We ran DFT-PBEsol on the (10-10) face of wurtzite GaAs (space group P6_3mc, No. 186) (6.9 Å film) and found that its surface formation energy is 0.6 J/m^2. In the lab, GaAs (F-43m) shows a surface energy of 0.76 J/m² ((110) face, fracture surface energy). When the (100) face of Ni2CeGe2 (space group I4/mmm, No. 139) (4.1 Å film) is calculated with SevenNet-0 (machine-learned potential), the surface formation energy is 0.9 J/m^2. When Al4Ni3Pt (space group Cmmm, No. 65) is calculated with PET-OMat-S (machine-learned potential), the GH is 58.58 GPa, the modulus of elasticity (Hill average) is 157.0 GPa, the ν (Hill average) is 0.340, the polycrystalline longitudinal elastic wave velocity vl is 5.561 km s⁻¹, the transverse sound velocity vt of the polycrystalline aggregate is 2.737 km s⁻¹ and the θD^el is 392.0 K. When RbCs3As4O8 (space group Pm, No. 6) is calculated with DFT-r2SCAN, the E_form is -1.7 eV atom⁻¹. We ran DFT-PBE on the (001) surface of MnZnTe2 (space group Pnnm) (6.3 Å film) and found that its WF is 4.4 eV. When FeCdCl4 (space group C2/m, No. 12) is calculated with rev-vdW-DF2, the magnetic moment per atom is 0.7 μB per atom. We ran DFT-PBE on the (110) face of chalcopyrite GaCuSe2 (7.8 Å film) and found that its electron affinity χ is 3.8 eV. Measurements on GaCuSe2 (I-42d) find an electron affinity of 4 eV. When a neutral Ag vacancy (V_{Ag}) in BiAgK2Sb2 (space group P-4m2, No. 115) (24-atom cell) is calculated with DFT-PBEsol, the mean outward relaxation of the nearest neighbours around the defect is 0.158 angstrom and the largest displacement magnitude among host-lattice atoms is 0.159 angstrom. We ran PET-OMAD-S (machine-learned potential) on Zr substituting for Nb in rock-salt NbC (space group Fm-3m) (1 in 16) and found that its substitution energy E_sub is -0.9 eV. When Al3P2As (space group P3m1, No. 156) is calculated with r2SCAN+D3(BJ), the hole effective mass (harmonic mean over directions) is 0.335 m₀. When Al5Cu4Ni (space group Cm, No. 8) is calculated with DFT-r2SCAN, the volume per atom is 13 Å3/atom. We ran HSEsol on Zr-site Ta (Ta_{Zr}) (4-fold site) in Zr3GeO8 (space group I-42m, No. 121) (1 in 6) and found that its theoretical largest eigenvalue gap in the neighborhood of the Fermi level is 4.016 eV, its theoretical E_gap (HOMO-LUMO) is 1.220 eV, its total magnetic moment per cell is 1 μ_B and its largest single-site spin moment (m_max) is 0.687 μ_B. We ran DFT-PBE on a neutral C interstitial in TaC (space group P63mc) (32-atom cell) and found that its density of states within about 0.4 eV of the Fermi energy is 0.340 states/eV per atom. We ran WC on L12 FeNi3 and found that its density of states within about 0.2 eV of the Fermi energy is 0.751 states/eV per atom, its spin polarization near EF is -57.99 % and its largest single-site spin moment (m_max) is 2.825 μ_B. Measurements on it find an ordered moment of 2.97 μB (Cu3Au type, for Fe, ordered, neutron diffraction). We ran DFT-PBEsol on the (001) surface of AgAs2 (space group Pnnm) (11.3 Å film) and found that its density of states within about 0.2 eV of the Fermi energy is 0.334 states/eV per atom. When Al2GaInO6 (space group R3, No. 146) is calculated with RPBE (remark: doubtful), the hole effective mass (harmonic mean over directions) is 1.736 m₀. We ran DFT-r2SCAN on O-site F (F_{O}) (4-fold site) in Li2GeO3 (space group Cmc2_1, No. 36) (1 in 18) and found that its a-axis length is 9.683 angstrom, its b is 5.447 angstrom, its unit-cell edge length c is 4.872 angstrom, its mean distance between the dopant and its 4 nearest neighbours is 1.979 angstrom and its relative change in volume per atom is 1.389 %. When the (11-20) face of LiNbO3-type TaLiO3 (5.2 Å film) is calculated with DFT-PBE, the theoretical minimum direct band gap is 3.851 eV. When bulk TaLiO3 (R3c) is measured, the smallest direct gap is 4.9 eV (298 K). When a neutral O vacancy (V_{O}) (site 4 of 4) in a sheet of W4S3O5 (36-atom cell) is calculated with PBEsol0, the theoretical largest eigenvalue gap in the neighborhood of the Fermi level is 2.158 eV and the theoretical E_gap (HOMO-LUMO) is 2.158 eV. We ran DFT-PBE on a neutral Ge-on-Si antisite (Ge_{Si}) (4-fold site) in Si2CGe (space group P6_3mc, No. 186) (32-atom cell) and found that its density of states within about 0.4 eV of the Fermi energy is 0.197 states/eV per atom. We ran HSE06@PBE on the (100) face of cristobalite-type GeO2 (space group P4_12_12, No. 92) (7.4 Å film) and found that its theoretical minimum direct band gap is 4.581 eV. When bulk GeO2 (rutile, P42/mnm) is measured, the optical gap is 5.35 eV (direct-allowed transition). We ran DFT-PBE on a neutral Ge-on-Mn antisite (Ge_{Mn}) in MnMgGe (space group P4/nmm, No. 129) (24-atom cell) and found that its mean outward relaxation of the nearest neighbours around the defect is 0.050 angstrom and its largest displacement magnitude among host-lattice atoms is 0.218 angstrom. When the (010) face of Mo2WTa2 (space group Fmmm, No. 69) (6.8 Å film) is calculated with PET-OMat-S (machine-learned potential), the surface formation energy is 2.7 J/m^2. We ran DFT-PBEsol on Si-site Al (Al_{Si}) in ZnCdSiO4 (space group I2_12_12_1, No. 24) (1 in 4) and found that its a-axis length is 6.801 angstrom, its b is 6.989 angstrom, its unit-cell edge length c is 7.455 angstrom, its mean distance between the dopant and its 4 nearest neighbours is 1.768 angstrom and its relative change in volume per atom is 0.959 %.